Computed values

## BePt4S5 (space group I-4m2)
r²SCAN results
ρ_calc: 8.85 g cm⁻³
energy relative to competing phases: 6 meV per atom
crystal binding energy relative to isolated atoms: 4.80 eV/atom

## GeSi3 (space group R-3m), (10-14) surface
r²SCAN results
E_vac − E_VBM: 4.92 eV

## ordered PbTe0.5Se0.5 (space group R-3m, no. 166), temperature: 900, bands: hse06, carriers: electrons, doping: 19
r²SCAN's bands fitted to HSE06's (with spin-orbit coupling) results
HSE06 band gap of the underlying bands, including spin–orbit coupling: 0.21 eV

## PbGeAsO6 (space group P312)
r²SCAN+rVV10 results
ωp,a: 2.59 eV
ωp (E ∥ b): 2.59 eV
plasma frequency along the c axis: 3.52 eV
max. eigenvalue of the ωp tensor: 3.52 eV

## AuAg6Li (space group Fm-3m, no. 225)
r²SCAN results
calculated VBM–CBM gap: 0.00 eV

## MgNb2Ni3Sb4 (space group I-42d)
HSE results
calculated VBM–CBM gap: 0.00 eV

## YThB5 (space group P21/c)
r²SCAN, at 300 K with vibrations results
equilibrium volume at 300 K (r2SCAN + phonons): 13.41 A^3/atom

## chalcopyrite CuBTe2
HSE06+D3 results
V/N: 20.7 A^3/atom